{"formula": "orthorhombic Be2Cd3SSe4", "sg": "No. 44", "xc": "r2SCAN", "volume [Å³/atom]": 23}
{"formula": "rhombohedral MgSc4Ir2Cu", "sg": "No. 166", "case": "neutral copper-on-iridium antisite defect, vs. pure elements, 32 atoms/cell", "xc": "MACE-MPA-0 (machine-learned potential)", "formation energy [eV]": 1.7}
{"formula": "orthorhombic CuTa2O6 (100) surface", "sg": "No. 44", "case": "film 5.7 angstroms in thickness", "xc": "HSEsol", "net magnetic moment [μB/atom]": 0.1}
{"formula": "Ag2TeS", "sg": "Cmc21", "case": "(100) surface, 6.7 Å film", "xc": "LDA", "electron affinity [eV]": 4.3}
{"formula": "tetragonal Ca2Ag", "sg": "No. 139", "case": "magnesium substitutional on silver, 1 of 9 replaced", "xc": "HSE06", "density of states within about 0.4 eV of the Fermi level [states/eV per atom]": 0.708}
{"formula": "hexagonal LaH2F", "sg": "No. 186", "xc": "PBEsol", "energy of mixing from LaF3 and LaH3 in the P63/mmc structure [meV/atom]": 31.50}
{"formula": "2H-CuAlO2", "sg": "P63/mmc", "case": "Ta substituting for Cu, 12.5% Ta", "xc": "PBEsol+SOC", "remark": "doubtful: the moment doesn't fit the electron count, so bands are partly filled on this k-mesh", "net spin moment of the cell [μB]": 1.38, "largest spin moment on one atom [μB]": 0.579, "largest orbital moment on one atom, in size [μB]": 0.051}
{"formula": "tetragonal BeZnS2", "sg": "No. 122", "case": "boron substitutional on zinc, 1 of 8 replaced", "xc": "DD-r2SCANH", "remark": "doubtful", "net spin moment of the cell [μB]": 1}
{"formula": "Lu2ScAlO6", "sg": "R3", "case": "neutral O interstitial, 40-atom cell, from the pure elements", "xc": "LDA", "remark": "doubtful: it includes the strain energy of another functional's geometry", "formation energy [eV]": 0.0}
{"formula": "tetragonal MoPt6Pd", "sg": "No. 123", "case": "neutral vacancy on the molybdenum sublattice, 32 atoms per supercell", "xc": "MS-PBEl", "density of states within about 0.4 eV of the Fermi level [states/eV per atom]": 1.022}
{"formula": "monoclinic Ca4Ag4Bi3Sb", "sg": "No. 6", "xc": "TM", "remark": "doubtful: it includes the strain energy of another functional's geometry", "formation energy [eV/atom]": -0.6}
{"formula": "tetragonal ordered Sr0.5Ca0.5CrO4", "sg": "No. 119", "xc": "PBEsol", "bulk modulus [GPa]": 70}